## aqueous [Rh(NH3)3(H2O)3]³⁺, octahedral, singlet
ωB97M-V/SMD//B3LYP-D4 with no outer waters results
IAO charge on Rh: 1.28 e
⟨q_IAO(NH3)⟩ per ligand: 0.38 e
⟨q_IAO⟩ of the H₂O ligands: 0.20 e
charge of the most positive hydrogen atom in the intrinsic atomic orbital basis: 0.447 e